compound & system & theory & remark & quadrupole coupling C_Q of ⁷¹Ga [MHz] & field-gradient asymmetry η \\
\hline
InGaZnO4 in a low-density amorphous state at 5.24 g/cm³ & Ga atom (bonded to 4 O at 1.80 to 1.90 Å) (the higher in coupling of 2 such), non-defective cell, melt-quench realization 5 & r²SCAN & such values missed their lab check; a learned potential made the glass; the sign means little, as η is near 1 & 12.1 & 0.92 \\